DFT results

formula	symmetry	theory	result
Si₆Se	I-4m2	the study of doping limits (r2SCAN+rVV10, against HSE06's band edges)	n-type Fermi-level limit below E_C -1.51 eV; p-type pinning level E_pin − E_VBM -0.56 eV
SrTh₃CN₃	Pm-3m	HSE	heat of formation -1.12 eV/atom